Q: What does r²SCAN give for Li<sub>2</sub>TiS<sub>3</sub> (lithium titanium sulfide) [C2/m]?
A: The bulk modulus is 54 GPa.

Task: estimate the r²SCAN result for Al<sub>2</sub>CTe [I-42d].
Answer: bulk modulus 96 GPa

Task: estimate the r2SCAN+U result for BaMgTiF<sub>7</sub> (barium magnesium titanium fluoride) [P2<sub>1</sub>/c].
Answer: bulk modulus 61 GPa

Task: estimate the r²SCAN result for the La-Co compound LaCo [P6<sub>3</sub>/mmc].
Answer: bulk modulus 58 GPa

Task: estimate the r²SCAN result for Ba2Mg3In4Al [P-4m2].
Answer: bulk modulus 38 GPa

Q: What does r2SCAN+U give for Ba<sub>3</sub>MnO<sub>9</sub>Sb<sub>2</sub> [P-3m1]?
A: The bulk modulus is 137 GPa.

Q: What does r²SCAN give for NaAu(IO3)4 [P1]?
A: The bulk modulus is 23 GPa.

Q: What does r²SCAN give for YPd<sub>2</sub>Ge<sub>2</sub> (yttrium palladium germanide) [I4/mmm]?
A: The bulk modulus is 124 GPa.

Task: estimate the r²SCAN result for BaC2O4·H2O [C2/m].
Answer: bulk modulus 45 GPa

Q: What does r²SCAN give for the Co-Rh-Ir compound CoRhIr<sub>6</sub> [P4/mmm]?
A: The bulk modulus is 337 GPa.

Q: What does r²SCAN give for the V-Ni-Ir compound VNi<sub>2</sub>Ir [I-4m2]?
A: The bulk modulus is 272 GPa.

Q: What does r²SCAN give for La2Y2Ag [I4/mmm]?
A: The bulk modulus is 40 GPa.

Task: estimate the r²SCAN result for the Sr-Ir-Al compound SrIr<sub>2</sub>Al<sub>2</sub> [P4/nmm].
Answer: bulk modulus 119 GPa

Q: What does r²SCAN give for the Ni-Zn-Ga compound Ni<sub>6</sub>Zn<sub>5</sub>Ga [P2/m]?
A: The bulk modulus is 172 GPa.

Q: What does r²SCAN give for La2Pd3Zn4Sn [P-4m2]?
A: The bulk modulus is 93 GPa.

Q: What does r²SCAN give for Pd<sub>6</sub>PtSi (palladium platinum silicide) [R-3]?
A: The bulk modulus is 172 GPa.

Q: What does r²SCAN give for ordered Fe<sub>3</sub>Ga<sub>0.2</sub>Al<sub>0.8</sub> [P4/mmm]?
A: The bulk modulus is 171 GPa.

Task: estimate the r²SCAN result for NS<sub>4</sub>Sc<sub>5</sub> [I4/m].
Answer: bulk modulus 106 GPa

Task: estimate the r²SCAN result for Ca<sub>2</sub>ZnGe<sub>3</sub> (calcium zinc germanide) [P6<sub>3</sub>/mmc].
Answer: bulk modulus 56 GPa

Task: estimate the r²SCAN result for ScZr2P [Cmcm].
Answer: bulk modulus 103 GPa

Task: estimate the r²SCAN result for Zr<sub>3</sub>NiAl<sub>3</sub>Ge<sub>2</sub> (zirconium nickel aluminum germanide) [P-62m].
Answer: bulk modulus 132 GPa

Task: estimate the r²SCAN result for the Pt-In compound Pt<sub>3</sub>In [I4/mmm].
Answer: bulk modulus 215 GPa

Q: What does r2SCAN+U give for 2H-BaMnO<sub>3</sub> [P6<sub>3</sub>/mmc]?
A: The bulk modulus is 93 GPa.

Task: estimate the r²SCAN result for the Sc-Rh-Al compound Sc<sub>3</sub>RhAl<sub>2</sub> [P4/mmm].
Answer: bulk modulus 98 GPa